Relaxed structures from a DFT study of the reaction O-SnI3* + H2O → O-SnI2(OH)* + HI (co-reactant's ligand exchange; following O-H* + SnI4 → O-SnI3* + HI; the grafted Sn is bonded to one O of the surface) on α-cristobalite SiO2(101) with 4.9 single silanols per nm²

They can include metastable forms, forms that only their symmetry keeps from distorting, and reference structures, such as a clean host or a free molecule. Many lattices were held, and may come from another functional. Learned potentials proposed many of the starting structures, and made any amorphous part.

A slab (15 H, 3 I, 64 O, 32 Si and 1 Sn atoms), relaxed in r2SCAN+rVV10 with the first 40 atoms held:
115
Lattice="12.8567 0 0 -2.0524 12.6918 0 0 0 22.5" pbc="T T F"
H 7.08 2.814 6
H 3.353 5.987 6
H -0.375 9.16 6
H 8.755 12.333 6
H 1.73 0.184 6.474
H 10.859 3.357 6.474
H 7.132 6.53 6.474
H 3.405 9.703 6.474
O 5.86 1.102 7.332
O 2.133 4.275 7.332
O 11.262 7.448 7.332
O 7.535 10.621 7.332
Si 6.589 2.542 7.355
Si 2.862 5.715 7.355
Si -0.866 8.888 7.355
Si 8.264 12.061 7.355
Si 2.254 0.295 7.843
O 9.267 0.518 7.774
Si 11.383 3.467 7.843
O 5.539 3.691 7.774
Si 7.656 6.64 7.843
O 1.812 6.864 7.774
Si 3.929 9.813 7.843
O 10.941 10.037 7.774
O 0 2.816 7.898
O 9.129 5.989 7.898
O 5.402 9.162 7.898
O 1.675 12.335 7.898
Si 5.232 0.017 8.345
O 2.383 1.84 8.29
Si 1.505 3.19 8.345
O 11.512 5.013 8.29
Si 10.634 6.363 8.345
O 7.785 8.186 8.29
Si 6.907 9.536 8.345
O 4.058 11.358 8.29
O 7.806 2.577 8.414
O 4.078 5.75 8.414
O 0.351 8.923 8.414
O 9.481 12.096 8.414
Si 10.776 11.238 8.849
Si 9.108 1.72 8.854
O 10.409 2.677 8.865
Si 5.379 4.893 8.852
O 6.682 5.848 8.866
Si 1.651 8.065 8.854
O 2.953 9.022 8.866
O -0.773 12.189 8.868
O 5.242 0.637 9.84
O 1.525 3.829 9.823
O 10.668 7.008 9.821
O 6.936 10.181 9.82
O 10.532 10.662 10.337
O 8.93 1.152 10.356
O 5.192 4.32 10.353
O 1.468 7.488 10.355
O 0.106 2.129 11.241
O 9.22 5.318 11.211
O 5.456 8.516 11.207
Si 4.599 0.399 11.304
Si 0.861 3.563 11.264
Si 9.991 6.743 11.255
Si 6.253 9.928 11.254
O 1.729 11.69 11.271
O -0.176 4.755 11.602
O 8.954 7.934 11.589
O 5.242 11.136 11.594
O 3.603 1.624 11.658
Si 9.403 1.355 11.894
Si 5.677 4.543 11.883
Si 1.927 7.69 11.896
Si 11.037 10.834 11.863
O -0.353 10.182 12.02
O 10.878 0.746 12.143
O 7.147 3.93 12.133
O 3.406 7.098 12.157
O 9.522 2.92 12.282
O 5.793 6.111 12.25
O 2.021 9.254 12.292
O -1.672 12.39 12.274
O 5.764 0.393 12.426
Si 12.431 1.096 12.383
O 2.026 3.606 12.383
Si 8.696 4.301 12.368
O 11.145 6.762 12.39
Si 4.955 7.486 12.361
O 7.41 9.923 12.386
Si 1.166 10.625 12.356
Si -0.396 5.887 12.743
Si 8.725 9.054 12.738
O 8.348 0.576 12.833
Si 3.358 2.775 12.772
O 4.63 3.772 12.845
O 0.879 6.879 12.828
O 9.998 10.048 12.825
Si 5.048 12.236 12.775
O -0.184 1.782 13.843
O 8.92 5.022 13.817
O 5.202 8.189 13.814
O 1.31 11.332 13.799
H 6.121 8.188 14.127
H 0.723 1.737 14.183
O 2.978 2.149 14.223
H 9.825 4.975 14.161
O -0.747 5.171 14.164
O 8.383 8.321 14.154
H 4.903 10.535 14.216
O 4.875 11.5 14.208
H -0.381 4.291 14.317
H 8.699 7.415 14.265
H 3.621 1.612 14.705
Sn 1.175 10.82 15.681
I 2.383 8.485 16.059
I -1.435 10.76 16.203
I 4.459 0.147 16.931

A slab (15 H, 3 I, 64 O, 32 Si and 1 Sn atoms), relaxed in r2SCAN+rVV10 with the first 40 atoms held:
115
Lattice="12.8567 0 0 -2.0524 12.6918 0 0 0 22.5" pbc="T T F"
H 7.08 2.814 6
H 3.353 5.987 6
H -0.375 9.16 6
H 8.755 12.333 6
H 1.73 0.184 6.474
H 10.859 3.357 6.474
H 7.132 6.53 6.474
H 3.405 9.703 6.474
O 5.86 1.102 7.332
O 2.133 4.275 7.332
O 11.262 7.448 7.332
O 7.535 10.621 7.332
Si 6.589 2.542 7.355
Si 2.862 5.715 7.355
Si -0.866 8.888 7.355
Si 8.264 12.061 7.355
Si 2.254 0.295 7.843
O 9.267 0.518 7.774
Si 11.383 3.467 7.843
O 5.539 3.691 7.774
Si 7.656 6.64 7.843
O 1.812 6.864 7.774
Si 3.929 9.813 7.843
O 10.941 10.037 7.774
O 0 2.816 7.898
O 9.129 5.989 7.898
O 5.402 9.162 7.898
O 1.675 12.335 7.898
Si 5.232 0.017 8.345
O 2.383 1.84 8.29
Si 1.505 3.19 8.345
O 11.512 5.013 8.29
Si 10.634 6.363 8.345
O 7.785 8.186 8.29
Si 6.907 9.536 8.345
O 4.058 11.358 8.29
O 7.806 2.577 8.414
O 4.078 5.75 8.414
O 0.351 8.923 8.414
O 9.481 12.096 8.414
Si 10.778 11.239 8.845
Si 9.108 1.719 8.852
O 10.409 2.677 8.866
Si 5.378 4.893 8.854
O 6.681 5.847 8.866
Si 1.648 8.064 8.851
O 2.953 9.019 8.867
O -0.772 12.191 8.867
O 5.255 0.641 9.839
O 1.543 3.836 9.819
O 10.645 7.002 9.828
O 6.946 10.161 9.83
O 8.937 1.134 10.35
O 1.435 7.487 10.345
O 10.55 10.662 10.332
O 5.182 4.323 10.354
O 0.121 2.127 11.212
Si 4.629 0.379 11.303
Si 0.881 3.557 11.257
O 9.233 5.33 11.268
Si 10.008 6.752 11.289
O 5.487 8.503 11.262
Si 6.304 9.903 11.282
O 1.803 11.646 11.263
O -0.157 4.74 11.607
O 5.287 11.114 11.617
O 3.607 1.573 11.678
O 8.991 7.949 11.658
Si 11.09 10.847 11.843
Si 9.441 1.346 11.876
Si 5.69 4.513 11.882
Si 1.948 7.649 11.871
O 3.424 7.027 12.042
O -0.304 10.176 11.983
O 10.912 0.725 12.114
O 7.158 3.88 12.082
O -1.604 12.406 12.24
O 9.554 2.91 12.25
O 5.803 6.071 12.293
O 2.065 9.208 12.298
Si 1.218 10.584 12.336
O 5.803 0.389 12.421
Si 12.464 1.089 12.354
O 2.044 3.577 12.379
Si 8.694 4.273 12.378
O 11.194 6.76 12.388
Si 4.954 7.44 12.37
O 7.458 9.909 12.408
O 8.394 0.57 12.837
Si 3.37 2.744 12.774
O 4.653 3.723 12.844
Si -0.366 5.87 12.752
O 0.923 6.847 12.833
Si 8.802 9.09 12.801
O 10.063 10.1 12.832
Si 5.093 12.237 12.76
O -0.167 1.776 13.818
O 1.352 11.292 13.784
O 8.821 4.907 13.866
O 5.184 8.039 13.862
H 4.986 8.968 14.035
O 4.923 11.402 14.15
H 0.737 1.734 14.163
O 2.989 2.128 14.234
H 9.712 5.082 14.196
O -0.694 5.155 14.177
H -0.407 4.24 14.284
O 8.693 8.47 14.289
H 7.972 7.853 14.455
H 3.641 1.596 14.706
H 4.72 11.882 14.959
Sn 1.159 10.779 15.655
I 2.234 8.393 16.088
I -1.424 10.965 16.222
I 4.673 0.038 16.824

A slab (15 H, 3 I, 64 O, 32 Si and 1 Sn atoms), relaxed in r2SCAN+rVV10 with the first 40 atoms held:
115
Lattice="12.8567 0 0 -2.0524 12.6918 0 0 0 22.5" pbc="T T F"
H 7.08 2.814 6
H 3.353 5.987 6
H -0.375 9.16 6
H 8.755 12.333 6
H 1.73 0.184 6.474
H 10.859 3.357 6.474
H 7.132 6.53 6.474
H 3.405 9.703 6.474
O 5.86 1.102 7.332
O 2.133 4.275 7.332
O 11.262 7.448 7.332
O 7.535 10.621 7.332
Si 6.589 2.542 7.355
Si 2.862 5.715 7.355
Si -0.866 8.888 7.355
Si 8.264 12.061 7.355
Si 2.254 0.295 7.843
O 9.267 0.518 7.774
Si 11.383 3.467 7.843
O 5.539 3.691 7.774
Si 7.656 6.64 7.843
O 1.812 6.864 7.774
Si 3.929 9.813 7.843
O 10.941 10.037 7.774
O 0 2.816 7.898
O 9.129 5.989 7.898
O 5.402 9.162 7.898
O 1.675 12.335 7.898
Si 5.232 0.017 8.345
O 2.383 1.84 8.29
Si 1.505 3.19 8.345
O 11.512 5.013 8.29
Si 10.634 6.363 8.345
O 7.785 8.186 8.29
Si 6.907 9.536 8.345
O 4.058 11.358 8.29
O 7.806 2.577 8.414
O 4.078 5.75 8.414
O 0.351 8.923 8.414
O 9.481 12.096 8.414
Si 1.646 8.064 8.848
Si 10.778 11.24 8.845
Si 9.108 1.72 8.854
O 10.409 2.676 8.865
Si 5.378 4.894 8.855
O 6.683 5.847 8.866
O 2.954 9.015 8.869
O -0.772 12.191 8.867
O 5.252 0.628 9.844
O 1.545 3.832 9.821
O 10.661 7.003 9.825
O 6.955 10.15 9.836
O 1.404 7.48 10.335
O 10.551 10.663 10.333
O 8.931 1.148 10.354
O 5.183 4.345 10.365
O 0.129 2.104 11.202
O 9.238 5.3 11.222
O 5.507 8.473 11.245
Si 4.634 0.36 11.313
Si 0.882 3.537 11.256
Si 10.006 6.727 11.27
Si 6.307 9.885 11.286
O 1.795 11.633 11.273
O -0.166 4.713 11.605
O 8.976 7.913 11.634
O 5.292 11.094 11.617
O 3.615 1.561 11.684
Si 9.422 1.341 11.888
Si 5.674 4.532 11.899
Si 1.911 7.634 11.86
Si 11.075 10.838 11.851
O 3.388 6.999 12.01
O -0.318 10.173 12
O 10.902 0.734 12.112
O 7.149 3.92 12.11
O 9.527 2.903 12.289
O 5.764 6.087 12.341
Si 4.901 7.454 12.344
O 2.04 9.185 12.298
Si 1.208 10.572 12.347
O -1.625 12.394 12.263
O 5.804 0.362 12.43
Si 12.454 1.085 12.354
O 2.041 3.558 12.381
Si 8.695 4.284 12.369
O 11.175 6.729 12.387
O 7.451 9.869 12.427
Si -0.383 5.84 12.749
O 8.386 0.547 12.835
Si 3.37 2.729 12.779
O 4.642 3.723 12.848
O 0.901 6.825 12.831
Si 8.798 9.041 12.791
O 10.037 10.079 12.819
Si 5.087 12.205 12.783
O -0.175 1.794 13.809
O 8.873 4.994 13.827
O 5.014 8.252 13.764
O 1.362 11.267 13.799
H 0.724 1.737 14.165
O 2.994 2.116 14.24
H 9.777 5.029 14.173
O -0.718 5.12 14.171
H 5.137 10.541 14.246
O 4.89 11.474 14.217
H -0.429 4.204 14.272
H 8.442 7.441 14.301
O 8.702 8.367 14.257
H 4.41 8.006 14.474
H 3.64 1.574 14.708
Sn 1.152 10.777 15.672
I 2.179 8.342 16.158
I -1.458 10.767 16.155
I 4.524 0.027 16.942

A slab (15 H, 3 I, 64 O, 32 Si and 1 Sn atoms), relaxed in r2SCAN+rVV10 with the first 40 atoms held:
115
Lattice="12.8567 0 0 -2.0524 12.6918 0 0 0 22.5" pbc="T T F"
H 7.08 2.814 6
H 3.353 5.987 6
H -0.375 9.16 6
H 8.755 12.333 6
H 1.73 0.184 6.474
H 10.859 3.357 6.474
H 7.132 6.53 6.474
H 3.405 9.703 6.474
O 5.86 1.102 7.332
O 2.133 4.275 7.332
O 11.262 7.448 7.332
O 7.535 10.621 7.332
Si 6.589 2.542 7.355
Si 2.862 5.715 7.355
Si -0.866 8.888 7.355
Si 8.264 12.061 7.355
Si 2.254 0.294 7.843
O 9.266 0.518 7.774
Si 11.383 3.467 7.843
O 5.539 3.691 7.774
Si 7.656 6.64 7.843
O 1.812 6.864 7.774
Si 3.929 9.813 7.843
O 10.942 10.037 7.774
O 0 2.816 7.898
O 9.129 5.989 7.898
O 5.402 9.162 7.898
O 1.675 12.335 7.898
Si 5.232 0.017 8.345
O 2.383 1.84 8.29
Si 1.505 3.19 8.345
O 11.512 5.013 8.29
Si 10.634 6.363 8.345
O 7.785 8.186 8.29
Si 6.907 9.536 8.345
O 4.058 11.358 8.29
O 7.806 2.577 8.414
O 4.078 5.75 8.414
O 0.351 8.923 8.414
O 9.48 12.096 8.414
Si 10.776 11.238 8.848
Si 9.107 1.719 8.854
O 10.409 2.676 8.865
Si 5.379 4.893 8.853
O 6.681 5.849 8.866
Si 1.651 8.066 8.854
O 2.953 9.022 8.866
O -0.773 12.189 8.868
O 5.243 0.637 9.84
O 1.525 3.827 9.825
O 10.665 7.008 9.822
O 6.936 10.182 9.82
O 10.533 10.659 10.335
O 8.928 1.145 10.353
O 5.193 4.324 10.355
O 1.467 7.49 10.354
O 0.103 2.129 11.244
O 9.223 5.317 11.216
O 5.465 8.511 11.21
Si 4.602 0.397 11.304
Si 0.863 3.561 11.267
Si 9.992 6.742 11.258
Si 6.256 9.927 11.254
O 1.732 11.687 11.268
O -0.172 4.755 11.608
O 8.955 7.931 11.598
O 5.24 11.131 11.594
O 3.604 1.62 11.659
Si 9.405 1.347 11.889
Si 5.681 4.542 11.885
Si 1.931 7.692 11.894
Si 11.041 10.832 11.86
O -0.35 10.178 12.017
O 10.879 0.734 12.134
O 7.15 3.928 12.133
O 3.41 7.096 12.148
O 9.526 2.913 12.273
O 5.796 6.109 12.26
O 2.026 9.255 12.292
O -1.666 12.388 12.266
O 5.766 0.391 12.427
Si 12.43 1.089 12.38
O 2.027 3.601 12.388
Si 8.7 4.294 12.369
O 11.149 6.763 12.389
Si 4.958 7.484 12.364
O 7.413 9.927 12.385
Si 1.169 10.624 12.353
Si -0.391 5.891 12.744
Si 8.727 9.058 12.741
O 8.35 0.57 12.831
Si 3.361 2.772 12.774
O 4.632 3.769 12.844
O 0.885 6.88 12.828
O 10.003 10.048 12.823
Si 5.05 12.232 12.775
O -0.193 1.767 13.844
O 8.929 5.002 13.822
O 5.192 8.192 13.816
O 1.312 11.334 13.795
H 6.107 8.188 14.138
H 0.707 1.708 14.195
O 2.991 2.146 14.229
H 9.836 4.956 14.161
O -0.744 5.186 14.171
O 8.379 8.339 14.162
H 4.901 10.532 14.214
O 4.879 11.497 14.208
H -0.347 4.325 14.35
H 8.724 7.448 14.3
H 3.642 1.614 14.704
Sn 1.135 10.844 15.678
I 2.266 8.476 16.098
I -1.482 10.872 16.173
I 4.471 0.135 16.932

A slab (15 H, 3 I, 64 O, 32 Si and 1 Sn atoms), relaxed in r2SCAN+rVV10 with the first 40 atoms held:
115
Lattice="12.8567 0 0 -2.0524 12.6918 0 0 0 25" pbc="T T F"
H 7.08 2.814 6
H 3.353 5.987 6
H -0.375 9.16 6
H 8.755 12.333 6
H 1.73 0.184 6.474
H 10.859 3.357 6.474
H 7.132 6.53 6.474
H 3.405 9.703 6.474
O 5.86 1.102 7.332
O 2.133 4.275 7.332
O 11.262 7.448 7.332
O 7.535 10.621 7.332
Si 6.589 2.542 7.355
Si 2.862 5.715 7.355
Si -0.866 8.888 7.355
Si 8.264 12.061 7.355
Si 2.254 0.294 7.843
O 9.266 0.518 7.774
Si 11.383 3.467 7.843
O 5.539 3.691 7.774
Si 7.656 6.64 7.843
O 1.812 6.864 7.774
Si 3.929 9.813 7.843
O 10.942 10.037 7.774
O 0 2.816 7.898
O 9.129 5.989 7.898
O 5.402 9.162 7.898
O 1.675 12.335 7.898
Si 5.232 0.017 8.345
O 2.383 1.84 8.29
Si 1.505 3.19 8.345
O 11.512 5.013 8.29
Si 10.634 6.363 8.345
O 7.785 8.186 8.29
Si 6.907 9.536 8.345
O 4.058 11.358 8.29
O 7.806 2.577 8.414
O 4.078 5.75 8.414
O 0.351 8.923 8.414
O 9.48 12.096 8.414
Si 10.776 11.238 8.849
Si 9.107 1.719 8.854
O 10.409 2.676 8.865
Si 5.379 4.893 8.853
O 6.681 5.849 8.866
Si 1.652 8.066 8.854
O 2.954 9.021 8.867
O -0.773 12.189 8.868
O 5.243 0.638 9.84
O 1.525 3.829 9.824
O 10.666 7.009 9.821
O 6.934 10.182 9.82
O 10.533 10.659 10.335
O 8.926 1.148 10.355
O 5.192 4.324 10.354
O 1.465 7.49 10.354
O 0.102 2.13 11.242
O 9.222 5.316 11.213
O 5.461 8.512 11.208
Si 4.599 0.399 11.303
Si 0.861 3.562 11.265
Si 9.99 6.742 11.256
Si 6.253 9.927 11.254
O 1.729 11.689 11.266
O -0.174 4.758 11.604
O 8.952 7.931 11.594
O 5.238 11.131 11.593
O 3.602 1.622 11.658
Si 9.402 1.35 11.892
Si 5.678 4.544 11.885
Si 1.928 7.694 11.894
Si 11.038 10.833 11.862
O -0.352 10.181 12.021
O 10.876 0.738 12.136
O 7.148 3.931 12.133
O 3.406 7.098 12.149
O 9.522 2.915 12.279
O 5.793 6.111 12.26
O 2.024 9.257 12.291
O -1.671 12.39 12.268
O 5.763 0.391 12.426
Si 12.428 1.092 12.379
O 2.025 3.603 12.385
Si 8.698 4.298 12.368
O 11.146 6.764 12.388
Si 4.954 7.486 12.363
O 7.41 9.926 12.384
Si 1.167 10.627 12.354
Si -0.394 5.891 12.742
Si 8.724 9.056 12.739
O 8.347 0.572 12.831
Si 3.358 2.773 12.772
O 4.629 3.771 12.844
O 0.881 6.883 12.827
O 9.999 10.047 12.824
Si 5.047 12.232 12.775
O -0.193 1.774 13.842
O 8.926 5.013 13.818
O 5.189 8.195 13.815
O 1.313 11.34 13.794
H 6.104 8.194 14.136
H 0.708 1.716 14.191
O 2.986 2.147 14.226
H 9.831 4.965 14.161
O -0.748 5.181 14.166
O 8.377 8.331 14.158
H 4.887 10.532 14.212
O 4.879 11.498 14.208
H -0.361 4.314 14.336
H 8.711 7.434 14.286
H 3.637 1.619 14.705
Sn 1.136 10.854 15.679
I 2.263 8.482 16.083
I -1.48 10.884 16.175
I 4.467 0.146 16.936

A slab (17 H, 3 I, 65 O, 32 Si and 1 Sn atoms), relaxed in r2SCAN+rVV10 with the first 40 atoms held:
118
Lattice="12.8567 0 0 -2.0524 12.6918 0 0 0 25" pbc="T T F"
H 7.08 2.814 6
H 3.353 5.987 6
H -0.375 9.16 6
H 8.755 12.333 6
H 1.73 0.184 6.474
H 10.859 3.357 6.474
H 7.132 6.53 6.474
H 3.405 9.703 6.474
O 5.86 1.102 7.332
O 2.133 4.275 7.332
O 11.262 7.448 7.332
O 7.535 10.621 7.332
Si 6.589 2.542 7.355
Si 2.862 5.715 7.355
Si -0.866 8.888 7.355
Si 8.264 12.061 7.355
Si 2.254 0.294 7.843
O 9.266 0.518 7.774
Si 11.383 3.467 7.843
O 5.539 3.691 7.774
Si 7.656 6.64 7.843
O 1.812 6.864 7.774
Si 3.929 9.813 7.843
O 10.942 10.037 7.774
O 0 2.816 7.898
O 9.129 5.989 7.898
O 5.402 9.162 7.898
O 1.675 12.335 7.898
Si 5.232 0.017 8.345
O 2.383 1.84 8.29
Si 1.505 3.19 8.345
O 11.512 5.013 8.29
Si 10.634 6.363 8.345
O 7.785 8.186 8.29
Si 6.907 9.536 8.345
O 4.058 11.358 8.29
O 7.806 2.577 8.414
O 4.078 5.75 8.414
O 0.351 8.923 8.414
O 9.48 12.096 8.414
Si 9.107 1.722 8.843
O 10.41 2.674 8.866
Si 5.38 4.892 8.852
O 6.679 5.852 8.865
Si 1.648 8.065 8.851
O 2.955 9.017 8.867
Si 10.777 11.236 8.855
O -0.773 12.189 8.868
O 5.249 0.639 9.839
O 1.55 3.819 9.828
O 10.689 7.015 9.817
O 6.903 10.163 9.837
O 8.906 1.142 10.336
O 5.212 4.305 10.347
O 1.432 7.483 10.341
O 10.549 10.663 10.347
O 0.18 2.09 11.241
O 9.25 5.315 11.186
Si 4.631 0.368 11.307
Si 0.925 3.527 11.283
Si 10.033 6.731 11.256
O 5.521 8.495 11.324
Si 6.31 9.908 11.313
O 1.839 11.619 11.275
O -0.137 4.695 11.629
O 9.002 7.918 11.61
O 3.605 1.549 11.7
O 5.294 11.102 11.717
Si 9.478 1.361 11.832
Si 5.729 4.493 11.871
Si 1.944 7.632 11.868
Si 11.1 10.805 11.865
O 10.93 0.692 11.993
O 3.424 7.003 12.021
O -0.283 10.159 11.967
O 7.21 3.886 12.085
O 9.623 2.922 12.216
Si 8.754 4.278 12.332
O 5.833 6.059 12.265
O 2.074 9.179 12.318
O -1.622 12.357 12.298
O 5.827 0.413 12.405
Si 12.465 1.052 12.351
O 2.095 3.575 12.394
O 11.192 6.718 12.384
Si 4.943 7.399 12.37
O 7.507 9.935 12.394
Si 1.234 10.569 12.358
O 8.433 0.628 12.827
Si 3.409 2.725 12.807
O 4.705 3.698 12.828
Si -0.358 5.837 12.756
O 0.927 6.816 12.826
Si 8.799 9.036 12.768
O 10.093 10.002 12.846
Si 5.128 12.31 12.77
O -0.257 1.773 13.804
O 8.968 4.967 13.796
O 1.37 11.266 13.797
O 4.979 8.006 13.888
H 9.867 4.916 14.153
O -0.71 5.134 14.184
O 8.436 8.316 14.178
O 3.097 2.146 14.283
H -0.343 4.252 14.333
H 8.77 7.422 14.32
H 5.85 8.133 14.287
O 5 11.648 14.268
H 0.297 1.323 14.459
H 3.735 1.584 14.734
H 3.502 9.01 14.889
H 3.963 10.504 14.871
H 5.144 12.239 15.016
O 3.353 9.868 15.326
Sn 1.276 10.734 15.689
I -1.233 11.812 16.129
I 0.709 8.188 16.355
I 2.718 12.623 17.027

A slab (17 H, 3 I, 65 O, 32 Si and 1 Sn atoms), relaxed in r2SCAN+rVV10 with the first 40 atoms held:
118
Lattice="12.8567 0 0 -2.0524 12.6918 0 0 0 25" pbc="T T F"
H 7.08 2.814 6
H 3.353 5.987 6
H -0.375 9.16 6
H 8.755 12.333 6
H 1.73 0.184 6.474
H 10.859 3.357 6.474
H 7.132 6.53 6.474
H 3.405 9.703 6.474
O 5.86 1.102 7.332
O 2.133 4.275 7.332
O 11.262 7.448 7.332
O 7.535 10.621 7.332
Si 6.589 2.542 7.355
Si 2.862 5.715 7.355
Si -0.866 8.888 7.355
Si 8.264 12.061 7.355
Si 2.254 0.294 7.843
O 9.266 0.518 7.774
Si 11.383 3.467 7.843
O 5.539 3.691 7.774
Si 7.656 6.64 7.843
O 1.812 6.864 7.774
Si 3.929 9.813 7.843
O 10.942 10.037 7.774
O 0 2.816 7.898
O 9.129 5.989 7.898
O 5.402 9.162 7.898
O 1.675 12.335 7.898
Si 5.232 0.017 8.345
O 2.383 1.84 8.29
Si 1.505 3.19 8.345
O 11.512 5.013 8.29
Si 10.634 6.363 8.345
O 7.785 8.186 8.29
Si 6.907 9.536 8.345
O 4.058 11.358 8.29
O 7.806 2.577 8.414
O 4.078 5.75 8.414
O 0.351 8.923 8.414
O 9.48 12.096 8.414
Si 9.109 1.722 8.845
Si 5.376 4.893 8.842
Si 1.653 8.067 8.843
O 10.409 2.679 8.865
O 6.68 5.849 8.866
O 2.955 9.023 8.87
Si 10.777 11.237 8.854
O -0.771 12.185 8.869
O 5.236 0.63 9.837
O 1.561 3.824 9.831
O 10.687 6.959 9.842
O 6.888 10.188 9.834
O 8.939 1.129 10.333
O 5.149 4.304 10.32
O 1.472 7.476 10.335
O 10.558 10.651 10.346
O 0.278 2.021 11.21
Si 4.678 0.361 11.327
Si 0.972 3.48 11.295
O 9.32 5.271 11.346
Si 10.108 6.676 11.319
O 5.639 8.431 11.292
Si 6.36 9.881 11.328
O 1.893 11.604 11.352
O 3.648 1.524 11.742
O -0.118 4.61 11.69
O 9.085 7.871 11.675
Si 9.535 1.306 11.828
Si 5.763 4.433 11.808
Si 2.03 7.592 11.843
Si -1.707 10.774 11.849
O 7.221 3.75 11.852
O -0.232 10.112 11.91
O 5.292 10.973 11.864
O 11.008 0.668 11.955
O 3.522 6.988 11.983
O 5.94 5.993 12.226
Si 12.535 1.013 12.331
O 9.629 2.85 12.273
Si 5.055 7.329 12.317
O 2.139 9.137 12.33
O -1.545 12.315 12.3
O 5.923 0.409 12.35
O 2.128 3.507 12.42
Si 8.7 4.172 12.36
O 11.308 6.686 12.403
O 7.593 9.919 12.367
Si 1.267 10.508 12.357
O 8.555 0.477 12.795
Si 3.476 2.712 12.843
O 4.737 3.718 12.81
Si -0.253 5.791 12.793
O 1.047 6.754 12.798
Si 8.867 9.021 12.787
Si 5.174 12.284 12.811
O 10.174 9.973 12.864
O -0.241 1.709 13.798
O 8.7 4.813 13.851
O 5.135 7.935 13.854
O 1.324 11.098 13.868
H 0.62 1.74 14.232
H 6.028 7.976 14.231
O 8.464 8.344 14.214
O 3.266 2.138 14.337
O -0.386 5.203 14.296
H 12.033 4.351 14.399
H 8.845 7.48 14.409
O 4.976 11.81 14.378
H 8.267 4.251 14.523
H 4.15 9.004 14.655
H 4.354 10.651 14.841
H 4.085 2.091 14.871
H 4.93 12.623 14.973
O 3.819 9.795 15.173
Sn 1.84 10.252 15.542
I 6.703 2.226 15.628
I 0.657 7.957 16.023
I 2.059 12.151 17.332

A slab (17 H, 3 I, 65 O, 32 Si and 1 Sn atoms), relaxed in r2SCAN+rVV10 with the first 40 atoms held:
118
Lattice="12.8567 0 0 -2.0524 12.6918 0 0 0 25" pbc="T T F"
H 7.08 2.814 6
H 3.353 5.987 6
H -0.375 9.16 6
H 8.755 12.333 6
H 1.73 0.184 6.474
H 10.859 3.357 6.474
H 7.132 6.53 6.474
H 3.405 9.703 6.474
O 5.86 1.102 7.332
O 2.133 4.275 7.332
O 11.262 7.448 7.332
O 7.535 10.621 7.332
Si 6.589 2.542 7.355
Si 2.862 5.715 7.355
Si -0.866 8.888 7.355
Si 8.264 12.061 7.355
Si 2.254 0.294 7.843
O 9.266 0.518 7.774
Si 11.383 3.467 7.843
O 5.539 3.691 7.774
Si 7.656 6.64 7.843
O 1.812 6.864 7.774
Si 3.929 9.813 7.843
O 10.942 10.037 7.774
O 0 2.816 7.898
O 9.129 5.989 7.898
O 5.402 9.162 7.898
O 1.675 12.335 7.898
Si 5.232 0.017 8.345
O 2.383 1.84 8.29
Si 1.505 3.19 8.345
O 11.512 5.013 8.29
Si 10.634 6.363 8.345
O 7.785 8.186 8.29
Si 6.907 9.536 8.345
O 4.058 11.358 8.29
O 7.806 2.577 8.414
O 4.078 5.75 8.414
O 0.351 8.923 8.414
O 9.48 12.096 8.414
Si 9.11 1.723 8.846
Si 5.375 4.892 8.845
Si 1.651 8.067 8.847
O 10.409 2.68 8.866
O 6.681 5.845 8.867
O 2.955 9.021 8.868
Si 10.776 11.237 8.853
O -0.771 12.185 8.868
O 5.25 0.62 9.845
O 1.551 3.835 9.821
O 10.694 6.974 9.836
O 6.901 10.171 9.837
O 8.943 1.145 10.341
O 5.147 4.301 10.327
O 1.46 7.482 10.337
O 10.534 10.661 10.342
O 0.238 2.038 11.195
Si 4.668 0.343 11.327
Si 0.936 3.497 11.27
O 9.275 5.301 11.282
Si 10.088 6.699 11.303
O 5.609 8.44 11.309
Si 6.344 9.884 11.324
O 1.864 11.598 11.323
O 3.635 1.519 11.72
O -0.151 4.627 11.658
O 9.073 7.899 11.656
Si 9.498 1.336 11.849
Si 5.728 4.444 11.828
Si -1.734 10.791 11.845
O 5.298 11.024 11.792
O 7.194 3.776 11.915
Si 1.995 7.604 11.856
O -0.264 10.124 11.893
O 10.971 0.706 12.022
O 3.486 6.999 12.001
Si 12.515 1.037 12.337
O 9.602 2.889 12.281
Si 8.692 4.222 12.33
O 5.884 5.999 12.251
O 2.093 9.147 12.344
O -1.577 12.336 12.292
O 5.869 0.374 12.407
O 2.108 3.535 12.38
O 11.263 6.678 12.413
Si 5.015 7.354 12.351
O 7.56 9.919 12.385
Si 1.231 10.525 12.356
O 8.479 0.552 12.811
Si 3.429 2.708 12.805
O 4.719 3.682 12.829
Si -0.29 5.785 12.788
O 1.001 6.759 12.797
Si 8.849 9.033 12.787
Si 5.155 12.26 12.833
O 10.143 10.001 12.862
O -0.189 1.756 13.792
O 8.754 4.931 13.797
O 1.267 11.148 13.847
O 5.079 7.955 13.875
H 0.684 1.713 14.207
H 5.963 8.086 14.246
O 8.483 8.337 14.211
O 3.096 2.135 14.286
H -0.581 4.179 14.299
O -0.45 5.134 14.261
H 8.868 7.469 14.381
O 5.069 11.821 14.391
H 8.497 4.375 14.542
H 4.518 11.062 14.725
H 3.834 1.852 14.84
H 3.887 9.053 14.836
H 6.944 0.631 15.247
O 3.641 9.85 15.346
Sn 1.722 10.258 15.535
I 6.667 2.187 15.792
I 0.245 8.112 15.982
I 1.589 12.171 17.358
